Calculated properties

* Nb on the Ga site at the 180° domain boundary on the (21-30) plane in wurtzite GaN, kinked IDB*, kink spacing 2½ cells, migrating by kink motion, charge state +2, one defect per 87 Å² of wall: r²SCAN+rVV10 shortest bond length of Nb at its most favourable position at the domain wall 1.93 Å, net atomic charge of Nb from Bader analysis, most stable site at the DW 2.40 e, shortest Nb bond length in the preferred domain 1.95 Å, Bader atomic charge of Nb in the domain where it is most stable 2.39 e
* Nb in place of Hf at the 180° domain wall on (010) in polar orthorhombic (Pca21) HfO2, with the tetragonal pattern kept and the polar layers in register, charge +1, defect at (0, 0, 0) of the non-polar parent's cell, one defect per 53 Å² of wall: r²SCAN+rVV10 shortest bond length of Nb at its most favourable position at the domain wall 1.90 Å, net atomic charge of Nb from Bader analysis, most stable site at the DW 2.89 e, shortest Nb bond length in the preferred domain 1.90 Å, Bader atomic charge of Nb in the domain where it is most stable 2.89 e
* Nb_Li defect at the (11-20) 180° domain wall in R3c LiTaO3, Y-type wall, q = +4, defect at (0.25, 0.25, 0.25) in the rhombohedral cell of the paraelectric parent, 81 Å² of wall per defect: r²SCAN+rVV10 shortest bond length of Nb at its most favourable position at the domain wall 1.90 Å, net atomic charge of Nb from Bader analysis, most stable site at the DW 2.85 e, shortest Nb bond length in the preferred domain 1.90 Å, Bader atomic charge of Nb in the domain where it is most stable 2.86 e